| Compound | Space group | Case | Functional | Remark | Result |
|---|---|---|---|---|---|
| HfSSe | P-3m1 | P substituting for S, 1 in 8 | PBE+D3(BJ) | doubtful | net spin moment of the cell 0.165 μB; largest spin moment on one atom 0.018 μB |
| Sc$_2$InGaO$_6$ | Cm, no. 8 | N atom occupying an O lattice site (next to 1 Ga), 1-in-18 replacement | DFT-PBE | - | net spin moment of the cell 1 μB; largest spin moment on one atom 0.582 μB |
| HfZr$_2$TiO$_8$ | P2, no. 3 | As atom occupying an O lattice site (site 4 of 4), dopant: As, 4.17% | mBJ | doubtful | net spin moment of the cell 1 μB |
| epsilon-molybdenum(VI) oxide | - | H atom occupying an O lattice site (site 2 of 3), 1-in-24 replacement | DFT-r2SCAN | doubtful: the moment doesn't fit the electron count, so bands are partly filled on this k-mesh | net spin moment of the cell 0.556 μB; largest spin moment on one atom 0.068 μB |
| gamma-nickel | - | substitutional Co, 1-in-27 replacement | DFT-PBEsol | doubtful | net spin moment of the cell 18.39 μB |
| Mg$_2$TiGeO$_6$ | R3, no. 146 | neutral vacancy on the Mg sublattice (site 2 of 2), 40 atoms/cell | optB86b-vdW | - | net spin moment of the cell 2 μB; largest spin moment on one atom 0.297 μB |
| Sc$_4$InN$_5$ | I4/m, no. 87 | Mn atom occupying a Sc lattice site, 1-in-12 replacement | WC | doubtful: the moment doesn't fit the electron count, so bands are partly filled on this k-mesh | net spin moment of the cell 2.654 μB; largest spin moment on one atom 2.888 μB |
| aluminum antimonide | F-43m, no. 216 | neutral vacancy on the Sb sublattice, 32 atoms/cell | DFT-PBEsol | doubtful | net spin moment of the cell 0.332 μB; largest spin moment on one atom 0.014 μB |
| GeCu$_2$O$_4$ | Fddd, no. 70 | Li atom occupying a Cu lattice site, 1-in-8 replacement | DFT-PBEsol | doubtful | net spin moment of the cell 0.067 μB |
| Mo$_2$SeTe$_3$ | P3m1, no. 156 | neutral vacancy on the Mo sublattice (site 1 of 4), 36 atoms/cell | optB88-vdW | doubtful | net spin moment of the cell 0.410 μB; largest spin moment on one atom 0.034 μB |
| tetragonal zirconium dioxide | - | vanadium atom occupying a Zr lattice site, 1-in-8 replacement | DFT-PBE | - | net spin moment of the cell 1 μB; largest spin moment on one atom 0.935 μB |
| LaYNb$_2$O$_8$ | C2, no. 5 | Mo atom occupying a Nb lattice site (site 2 of 2), 1-in-4 replacement | PBEsol+U | - | net spin moment of the cell 1 μB; largest spin moment on one atom 0.860 μB |
| W$_2$MoS$_6$ | - | Bi atom occupying a W lattice site (site 1 of 2) in a sheet, dopant: Bi, 25% | DFT-PBEsol | doubtful | net spin moment of the cell 0.166 μB; largest spin moment on one atom 0.054 μB |
| Ga$_2$SeS | P3m1, no. 156 | Cd atom occupying a Ga lattice site (site 4 of 4), 1-in-16 replacement | PBE+D3 | doubtful | net spin moment of the cell 0.000 μB; largest spin moment on one atom 0.000 μB |
| GaAlN2 | Cm | C substituting for N (site 2 of 6), 1 in 12 | PBEsol+D3 | doubtful | net spin moment of the cell 0.261 μB; largest spin moment on one atom 0.090 μB |
| ZrSnSe$_4$ | P-3m1, no. 164 | Bi atom occupying a Sn lattice site, 1-in-4 replacement | LAK | doubtful: the moment doesn't fit the electron count, so bands are partly filled on this k-mesh | net spin moment of the cell 0.556 μB; largest spin moment on one atom 0.055 μB |
| Hf$_3$ZrO$_8$ | Amm2, no. 38 | Nb atom occupying a Hf lattice site (site 1 of 2), 1-in-6 replacement | mBJ | - | net spin moment of the cell 1 μB; largest spin moment on one atom 0.911 μB |
| Li$_2$TiWO$_6$ | R3, no. 146 | Ta atom occupying a W lattice site, 1-in-4 replacement | WC | doubtful | net spin moment of the cell 0.001 μB; largest spin moment on one atom 0.000 μB |
| W$_2$Se$_3$Te | P3m1, no. 156 | Sb atom occupying a Te lattice site, 1-in-4 replacement | PBE+D3(BJ) | doubtful: the moment doesn't fit the electron count, so bands are partly filled on this k-mesh | net spin moment of the cell 0.618 μB; largest spin moment on one atom 0.071 μB |
| GeSiO$_4$ | Cmmm, no. 65 | Cl atom occupying an O lattice site (next to 1 Ge and 2 Si), 1-in-16 replacement | optB86b-vdW | doubtful: the moment doesn't fit the electron count, so bands are partly filled on this k-mesh | net spin moment of the cell 0.524 μB; largest spin moment on one atom 0.185 μB |
| rhombohedral lanthanum gallate | R-3c, no. 167 | neutral vacancy on the Ga sublattice, 30 atoms/cell | DFT-PBEsol | - | net spin moment of the cell 3 μB; largest spin moment on one atom 0.346 μB |
| SnGeS$_4$ | - | Al atom occupying a Ge lattice site in a sheet, dopant: Al, 16.7% | DFT-PBEsol | doubtful | net spin moment of the cell 0.440 μB; largest spin moment on one atom 0.015 μB |
| alpha-gallium(III) oxide | R-3c, no. 167 | neutral vacancy on the Ga sublattice, 40 atoms/cell | WC | - | net spin moment of the cell 3 μB; largest spin moment on one atom 0.489 μB |
| potassium strontium vanadate | Pnma, no. 62 | Y atom occupying a Sr lattice site, 1-in-4 replacement | rSCAN | - | net spin moment of the cell 1 μB; largest spin moment on one atom 0.599 μB |
| K$_2$MnS$_2$ | Ibam, no. 72 | Ba atom occupying a K lattice site, dopant: Ba, 25% | DFT-PBEsol | - | net spin moment of the cell 9 μB; largest spin moment on one atom 3.693 μB |
| In$_3$GaP$_2$As$_2$ | Pm, no. 6 | neutral vacancy on the As sublattice (next to 1 Ga and 3 In), 32 atoms/cell | DFT-PBEsol | doubtful | net spin moment of the cell 0.320 μB; largest spin moment on one atom 0.035 μB |
| α-germanium(IV) nitride | - | neutral vacancy on the N sublattice (site 3 of 4), 28 atoms/cell | DFT-r2SCAN | doubtful | net spin moment of the cell 0.499 μB; largest spin moment on one atom 0.105 μB |
| Na$_3$AgS$_2$ | Ibam, no. 72 | neutral antisite S on the Ag sublattice, 24 atoms/cell | DFT-PBEsol | - | net spin moment of the cell 0.999 μB; largest spin moment on one atom 0.252 μB |
| scheelite-type hafnium germanate | - | neutral vacancy on the Hf sublattice, 24 atoms/cell | DFT-PBE | doubtful: the moment doesn't fit the electron count, so bands are partly filled on this k-mesh | net spin moment of the cell 2.91 μB; largest spin moment on one atom 0.607 μB |
| Cd$_2$HgSTe$_2$ | P3m1, no. 156 | As atom occupying a Te lattice site (next to 1 Cd and 3 Hg), 1-in-8 replacement | DFT (LDA) | doubtful | net spin moment of the cell 0.009 μB; largest spin moment on one atom 0.002 μB |
| wurtzite GaN | P63mc | neutral Ga interstitial, 36-atom cell | DFT-PBE | - | net spin moment of the cell 0.926 μB; largest spin moment on one atom 0.154 μB |
| GeSb$_2$Se$_4$ | R3m, no. 160 | Ti atom occupying a Sb lattice site (site 1 of 2), dopant: Ti, 12.5% | DFT (LDA) | doubtful: the moment doesn't fit the electron count, so bands are partly filled on this k-mesh | net spin moment of the cell 0.653 μB; largest spin moment on one atom 0.422 μB |